With HSE, we obtain for Nb6I13F (Cmc21) a theoretical bandgap energy of 0.91 eV.

With r²SCAN, we obtain for Y2AlSi2 (P4/mbm, #127) a theoretical bandgap energy of 0.00 eV.

Calculations on Sr2La2O5 (Cmce) with HSE yield a theoretical bandgap energy of 4.95 eV.

With DD-r²SCANH with spin-orbit coupling, we obtain for YInS2 (R-3m) a theoretical bandgap energy of 1.79 eV.

Calculations on carbon dioxide (CO2) (P4_2/mnm, #136) with DD-RSH-CAM yield a theoretical bandgap energy of 12.12 eV.

Calculations on CdSi12O24 (Cm) with HSE yield a theoretical bandgap energy of 3.95 eV.

Calculations on Cu3Mg3HgSbO8 (R-3m, #166) with HSE yield a theoretical bandgap energy of 2.63 eV.

Calculations on Ti2MnOs3 (P-3m1) with r²SCAN yield a theoretical bandgap energy of 0.00 eV.

Calculations on ThB2O5 (C2/c, #15) with r²SCAN0 yield a theoretical bandgap energy of 8.00 eV.

Calculations on VWMnFe3Al2 (R3m, #160) with HSE yield a theoretical bandgap energy of 0.78 eV.

With HSE, we obtain for Sr7Pb2B2N4 (P4/nmm) a theoretical bandgap energy of 0.00 eV.

Calculations on RbAg2NbS4 (I-42m, #121) with HSE yield a theoretical bandgap energy of 1.54 eV.

With r²SCAN+U, we obtain for CsCuWMo2O10 (P2_1/m, #11) a theoretical bandgap energy of 0.95 eV.

With HSE, we obtain for La2MgSiN4 (P2_1/m, #11) a theoretical bandgap energy of 1.83 eV.

Calculations on SiAsS (P222_1, #17) with HSE06+D3 yield a theoretical bandgap energy of 2.77 eV.

Calculations on MnGaO3 (P-1, #2) with r²SCAN yield a theoretical bandgap energy of 1.44 eV.

With r²SCAN, we obtain for Ni24Pt7AuGe30SiB (P1) a theoretical bandgap energy of 0.00 eV.

With HSE, we obtain for CaMgSbCl (R-3m, #166) a theoretical bandgap energy of 2.10 eV.

With HSE, we obtain for germanium oxide (GeO2) (Cm, #8) a theoretical bandgap energy of 3.05 eV. Experimentally, GeO2 (rutile, P42/mnm) has a band gap of 4.6 eV.

With r²SCAN, we obtain for Ni26IrPt4AuGe30BAs (Pm, #6) a theoretical bandgap energy of 0.00 eV.

With HSE, we obtain for KSr7Bi3Te3 (R3) a theoretical bandgap energy of 1.63 eV.

Calculations on delafossite silver indium oxide with HSE yield a theoretical bandgap energy of 1.62 eV. Measurements on it find a band gap of 1.9 eV (α, delafossite).

Calculations on Si2BP (I-42d, #122) with DD-RSH-CAM yield a theoretical bandgap energy of 0.91 eV.

Calculations on Ta4Fe3 (P6/mmm, #191) with r²SCAN yield a theoretical bandgap energy of 0.00 eV.

Calculations on TiIrBe2 (Fm-3m, #225) with r²SCAN yield a theoretical bandgap energy of 0.00 eV.

With r²SCANh, we obtain for Sr5Ag6Hg(AsO4)6 (P-1) a theoretical bandgap energy of 2.42 eV.

With HSE, we obtain for BiAlSe3 (Ama2) a theoretical bandgap energy of 2.22 eV.

With GW (G0W0 from r²SCAN), we obtain for Cs2Ca2BiSb (P4mm, #99) (start: r²SCAN) a theoretical bandgap energy of 2.44 eV.

Calculations on Zn(OH)2 (P-3m1) with HSE yield a theoretical bandgap energy of 4.56 eV.

With HSE, we obtain for TlNbO3 (P21/c) a theoretical bandgap energy of 3.23 eV.

With HSE, we obtain for SrPtO3 (P6_3cm, #185) a theoretical bandgap energy of 3.60 eV.

Calculations on InGeSiAs (I2_12_12_1, #24) with HSE yield a theoretical bandgap energy of 0.87 eV.